non-crystalline In–Ga–Zn oxide with [In]:[Ga]:[Zn] = 1:3:6, O atom (bonded to 4 Zn at 1.91 to 2.09 Å), pristine, quenched model 4 | HSE06 on r2SCAN geometries (remark: such values missed their lab check; a learned potential made the glass) | electric quadrupole coupling constant C_Q of the O-17 nucleus: 0.97 MHz
a-GaZnO (Ga:Zn = 2:1), O atom (bonded to 2 Ga and 1 Zn; 2.93 Å from the defect) at interstitial H (charge -1; as H on metal; nearest metals Zn at 1.7 Å, Zn at 1.8 Å, Zn at 1.9 Å, Ga at 3.1 Å and Ga at 3.5 Å) | HSE06 on r2SCAN geometries (remark: such values missed their lab check; a learned potential made the glass; usually not the lowest form at this charge; includes a lasting rearrangement of the glass) | electric quadrupole coupling constant C_Q of the O-17 nucleus: 5.65 MHz
amorphous phase of InGaZnO4 (270 K/ps quench), O atom (bonded to 3 In and 1 Ga; 3.56 Å from the defect) at an O vacancy holding one H (charge +1; as H on metal; the missing O was bonded to 2 In and 1 Ga; nearest metals Ga at 1.9 Å, In at 2.3 Å, In at 2.6 Å, Zn at 2.8 Å and In at 3.1 Å) | LAK on r2SCAN geometries (remark: such values missed their lab check; a learned potential made the glass; the sign means little, as η is near 1) | electric quadrupole coupling constant C_Q of the O-17 nucleus: -1.31 MHz
non-crystalline In–Ga–Zn oxide with [In]:[Ga]:[Zn] = 3:1:2, O atom (bonded to 3 In and 1 Ga; 3.36 Å from the defect) at interstitial H (charge -1; as a hydroxyl; nearest metals Zn at 2.5 Å, Ga at 2.6 Å, Zn at 2.6 Å, Zn at 2.6 Å and In at 2.7 Å) | r²SCAN (remark: such values missed their lab check; a learned potential made the glass; it may ionize in a larger cell; metals trap two of the electrons, and in HSE06 such forms are almost never as stable as charge +1; includes a lasting rearrangement of the glass) | electric quadrupole coupling constant C_Q of the O-17 nucleus: 2.80 MHz | η_Q: 0.75
non-crystalline In–Ga–Zn oxide with [In]:[Ga]:[Zn] = 1:1:4, O atom (bonded to 1 In, 1 Ga and 1 Zn; 3.02 Å from the defect) at interstitial H (charge -1; as H on metal; nearest metals Zn at 1.6 Å, Zn at 2.0 Å, Zn at 2.5 Å, Zn at 2.7 Å and Zn at 3.1 Å) | LAK on r2SCAN geometries (remark: such values missed their lab check; a learned potential made the glass; usually not the lowest form at this charge) | electric quadrupole coupling constant C_Q of the O-17 nucleus: 4.63 MHz
non-crystalline In–Ga–Zn oxide with [In]:[Ga]:[Zn] = 2:1:1, O atom (bonded to 1 In, 1 Ga and 1 Zn at 1.81 to 2.04 Å), pristine, quenched model 5 | r²SCAN (remark: such values missed their lab check; a learned potential made the glass) | electric quadrupole coupling constant C_Q of the O-17 nucleus: 4.02 MHz | η_Q: 0.66
non-crystalline In–Ga–Zn oxide with [In]:[Ga]:[Zn] = 1:3:2, O atom (bonded to 3 Ga; 3.29 Å from the defect) at an O vacancy holding one H (charge -1; as H on metal; the missing O was bonded to 1 In, 1 Ga and 2 Zn; nearest metals Zn at 1.4 Å, Ga at 1.6 Å, Zn at 2.3 Å, In at 2.4 Å and Ga at 3.4 Å) | r²SCAN (remark: such values missed their lab check; a learned potential made the glass; it may ionize in a larger cell; metals trap two of the electrons, and in HSE06 such forms are almost never as stable as charge +1; the sign means little, as η is near 1) | electric quadrupole coupling constant C_Q of the O-17 nucleus: 4.73 MHz | η_Q: 0.91
amorphous Ga2O3, O atom (bonded to 3 Ga; 2.51 Å from the defect) at an O vacancy holding one H (charge +1; as H on metal; the missing O was bonded to 3 Ga; nearest metals Ga at 1.7 Å, Ga at 2.0 Å, Ga at 2.0 Å, Ga at 2.9 Å and Ga at 3.1 Å) | HSE06 on r2SCAN geometries (remark: such values missed their lab check; a learned potential made the glass) | electric quadrupole coupling constant C_Q of the O-17 nucleus: 6.98 MHz
a-InZnO (In:Zn = 1:1), O atom (bonded to 2 In and 2 Zn at 1.95 to 2.49 Å), pristine, quenched model 4 | LAK on r2SCAN geometries (remark: such values missed their lab check; a learned potential made the glass) | electric quadrupole coupling constant C_Q of the O-17 nucleus: -2.73 MHz
non-crystalline In–Ga–Zn oxide with [In]:[Ga]:[Zn] = 2:2:1, O atom (bonded to 2 In, 1 Ga and 1 Zn at 1.81 to 2.51 Å), pristine, quenched model 8 | r²SCAN (remark: such values missed their lab check; a learned potential made the glass; the sign means little, as η is near 1) | electric quadrupole coupling constant C_Q of the O-17 nucleus: 2.50 MHz | η_Q: 0.98
non-crystalline In–Ga–Zn oxide with [In]:[Ga]:[Zn] = 3:2:1, O atom (bonded to 2 In, 1 Ga and 1 Zn; to 1 In, 1 Ga and 1 Zn without the defect; 3.07 Å from the defect) at interstitial H (charge -1; as a hydroxyl; nearest metals Zn at 2.6 Å, Ga at 2.6 Å, In at 2.8 Å, Ga at 2.9 Å and Zn at 3.3 Å) | r²SCAN (remark: such values missed their lab check; a learned potential made the glass; metals trap two of the electrons, and in HSE06 such forms are almost never as stable as charge +1; includes a lasting rearrangement of the glass) | electric quadrupole coupling constant C_Q of the O-17 nucleus: 3.15 MHz | η_Q: 0.47
non-crystalline In–Ga–Zn oxide with [In]:[Ga]:[Zn] = 1:2:1, O atom (bonded to 2 In and 1 Ga at 1.94 to 2.14 Å), pristine, quenched model 3 | HSE06 on r2SCAN geometries (remark: such values missed their lab check; a learned potential made the glass) | electric quadrupole coupling constant C_Q of the O-17 nucleus: 3.11 MHz
non-crystalline In–Ga–Zn oxide with [In]:[Ga]:[Zn] = 1:1:2, O atom (bonded to 1 In and 3 Zn; 3.22 Å from the defect) at an O vacancy holding one H (charge +1; as H on metal; the missing O was bonded to 1 Ga and 2 Zn; nearest metals Zn at 1.7 Å, Zn at 1.8 Å, Ga at 2.6 Å, Zn at 3.1 Å and Ga at 3.2 Å) | LAK on r2SCAN geometries (remark: such values missed their lab check; a learned potential made the glass) | electric quadrupole coupling constant C_Q of the O-17 nucleus: -2.99 MHz
amorphous In-Ga-Zn oxide (In:Ga:Zn = 5:1:6), O atom (bonded to 1 In and 2 Zn at 1.89 to 2.03 Å), defect-free, quenched sample 4 | r2SCAN with semicore states (remark: such values missed their lab check; a learned potential made the glass) | electric quadrupole coupling constant C_Q of the O-17 nucleus: 4.52 MHz
non-crystalline In–Ga–Zn oxide with [In]:[Ga]:[Zn] = 10:1:1, O atom (neighbours Ga at 1.92 Å (which has 5 O), In at 2.15 Å (4 O), In at 2.16 Å (6 O), In at 2.31 Å (6 O); 2.29 Å from the defect) at an O vacancy holding one H (charge +1; as H on metal; the missing O was bonded to 3 In; nearest metals In at 1.9 Å, In at 2.2 Å, In at 2.8 Å, In at 3.3 Å and In at 3.6 Å) | r²SCAN (remark: such values missed their lab check; a learned potential made the glass) | electric quadrupole coupling constant C_Q of the O-17 nucleus: -1.50 MHz | η_Q: 0.46
non-crystalline In–Ga–Zn oxide with [In]:[Ga]:[Zn] = 4:1:1, O atom (bonded to 1 In, 1 Ga and 1 Zn; 3.00 Å from the defect) at interstitial H (charge +1; as a hydroxyl; nearest metals Ga at 2.4 Å, In at 2.7 Å, In at 2.7 Å, Ga at 2.9 Å and Ga at 3.1 Å) | HSE06 on r2SCAN geometries (remark: such values missed their lab check; a learned potential made the glass) | electric quadrupole coupling constant C_Q of the O-17 nucleus: 5.65 MHz
a-InZnO (In:Zn = 1:3), O atom (bonded to 1 In and 3 Zn; 3.02 Å from the defect) at an O vacancy holding one H (charge +1; as H on metal; the missing O was bonded to 2 In and 2 Zn; nearest metals In at 2.1 Å, Zn at 2.2 Å, In at 2.5 Å, Zn at 2.7 Å and Zn at 2.7 Å) | LAK on r2SCAN geometries (remark: such values missed their lab check; a learned potential made the glass) | electric quadrupole coupling constant C_Q of the O-17 nucleus: 1.05 MHz
glassy In2O3, O atom (bonded to 3 In at 2.02 to 2.20 Å), pristine, quenched model 4 | r2SCAN with semicore states (remark: such values missed their lab check; a learned potential made the glass) | electric quadrupole coupling constant C_Q of the O-17 nucleus: 5.56 MHz
non-crystalline In–Ga–Zn oxide with [In]:[Ga]:[Zn] = 3:1:1, O atom (bonded to 2 In, 1 Ga and 1 Zn; 3.15 Å from the defect) at interstitial H (charge +1; as a hydroxyl; nearest metals In at 2.4 Å, In at 2.8 Å, Zn at 2.8 Å, In at 2.8 Å and In at 2.9 Å) | LAK on r2SCAN geometries (remark: such values missed their lab check; a learned potential made the glass) | electric quadrupole coupling constant C_Q of the O-17 nucleus: 2.42 MHz
non-crystalline In–Ga–Zn oxide with [In]:[Ga]:[Zn] = 2:1:3, O atom (bonded to 3 In and 1 Zn; 3.22 Å from the defect) at an O vacancy (charge 0; the missing O was bonded to 1 In and 2 Zn; nearest metals In at 1.2 Å, Zn at 2.3 Å, Zn at 2.4 Å, In at 3.0 Å and Zn at 3.1 Å) | HSE06 on r2SCAN geometries (remark: such values missed their lab check; a learned potential made the glass; includes a lasting rearrangement of the glass) | electric quadrupole coupling constant C_Q of the O-17 nucleus: 2.90 MHz
non-crystalline In–Ga–Zn oxide with [In]:[Ga]:[Zn] = 2:1:2, O atom (bonded to 2 In and 1 Zn; to 2 In and 2 Zn without the defect; 3.78 Å from the defect) at interstitial H (charge +1; as a hydroxyl; nearest metals Zn at 2.5 Å, Zn at 2.5 Å, Zn at 2.5 Å, In at 2.6 Å and In at 2.7 Å) | r²SCAN (remark: such values missed their lab check; a learned potential made the glass; the structure isn't a minimum in HSE06) | electric quadrupole coupling constant C_Q of the O-17 nucleus: 2.17 MHz | η_Q: 0.26
a-InZnO (In:Zn = 5:1), O atom (bonded to 2 In and 1 Zn; 2.73 Å from the defect) at interstitial H (charge +1; as a hydroxyl; nearest metals In at 2.4 Å, Zn at 2.5 Å, In at 2.6 Å, Zn at 2.9 Å and In at 3.2 Å) | HSE06 on r2SCAN geometries (remark: such values missed their lab check; a learned potential made the glass; the sign means little, as η is near 1) | electric quadrupole coupling constant C_Q of the O-17 nucleus: -4.85 MHz
a-GaZnO (Ga:Zn = 1:5), O atom (bonded to 1 Ga and 2 Zn; 3.86 Å from the defect) at interstitial H (charge +1; as a hydroxyl; nearest metals Zn at 2.4 Å, Zn at 2.4 Å, Zn at 2.6 Å, Zn at 2.8 Å and Zn at 2.8 Å) | r²SCAN (remark: such values missed their lab check; a learned potential made the glass; includes a lasting rearrangement of the glass) | electric quadrupole coupling constant C_Q of the O-17 nucleus: -2.57 MHz | η_Q: 0.75
non-crystalline In–Ga–Zn oxide with [In]:[Ga]:[Zn] = 1:4:1, O atom (bonded to 2 In, 1 Ga and 1 Zn at 1.87 to 2.31 Å), pristine, quenched model 2 | HSE06 on r2SCAN geometries (remark: such values missed their lab check; a learned potential made the glass; the sign means little, as η is near 1) | electric quadrupole coupling constant C_Q of the O-17 nucleus: 2.41 MHz